* orthorhombic HfSn2GeO8 (space group Cmm2): DFT (PBEsol) static dielectric constant 16.0
* orthorhombic Ca2CdAs2 (space group Cmc21): DFT (r2SCAN) orientationally averaged electronic relative permittivity εr,∞ 9.179, zero-frequency electronic refractive index (directional average) 3.030
* RbCdYBr6 (space group P312): DD-RSH-CAM theoretical E_gap 6.45 eV
* tetragonal Fe2Pd3Zn (space group P4/mmm): DFT (PBEsol) average volume per atom 13.4 Å³ per atom